| formula | space group | system | theory | remark | workfunction [eV] | observed |
|---|---|---|---|---|---|---|
| TiPd7 | I4/mmm | (100) facet, film 5.8 angstroms in thickness | HSE06 hybrid DFT | - | 4.72 | - |
| InSnBi | - | (100) thin film, ~9 Å thick | DFT (PBEsol) | - | 3.99 | - |
| Pt3AuZn4 | P4/mmm | (110) facet, film 4.0 angstroms in thickness | r2SCAN+SOC | - | 4.77 | - |
| SrCo2GeN | Cmcm | (100) facet, film 5.8 angstroms in thickness | DFT (PBEsol) | - | 3.80 | - |
| Sc2MnRh3 | Cmmm | (100) facet, film 6.5 angstroms in thickness | DFT (PBEsol) | - | 4.29 | - |
| Pd2GeSi | P21 | (100) facet, film 14.8 angstroms in thickness | r2SCAN+rVV10 | - | 4.71 | - |
| TaB2 | I41/amd | (100) surface, 9.5 Å film | HSE06 hybrid DFT | - | 5.09 | TaB2 (P6/mmm): work function = 4.06 eV (extrapolated to 0 K from linear high-temperature dependence) |
| V2Al3 | - | (100) film, about 9 Å thick ({310} on the underlying cubic axes), with In for the outermost Al | DFT (PBEsol) | - | 4.12 | - |
| ZrTi6Ge4 | R-3m | (0001) facet, film 14.0 angstroms in thickness | r2SCAN+SOC | - | 4.66 | - |
| V4InC2As | P-6m2 | (11-20) facet, film 7.6 angstroms in thickness | BEEF-vdW | - | 4.30 | - |
| VMnGa | I4mm | (110) surface, 12.6 Å film | HSE06 hybrid DFT | - | 4.65 | - |
| NbGa | I41/amd | (001) facet, film 14.8 angstroms in thickness | r2SCAN meta-GGA | - | 4.03 | - |
| copper peroxide | R-3m | free-standing 2D crystal, layer count 4 | r2SCAN+D4 | - | 7.85 | - |
| TaMo2C | P63/mmc | (11-20) facet, film 6.0 angstroms in thickness | r2SCAN meta-GGA | doubtful: the cells may differ in a second way, such as a distortion that only some of them made, so their differences needn't come from the stated change | 3.72 | - |
| ScNi3Ga2 | P63/mmc | (10-10) surface, 3.5 Å film | r2SCAN+rVV10 | - | 4.49 | - |
| uranium dodecaboride | Fm-3m | (001) facet, film 3.7 angstroms in thickness | r2SCAN meta-GGA | - | 5.04 | UB12 (Fm-3m): work function = 2.89 eV (thermionic emission) |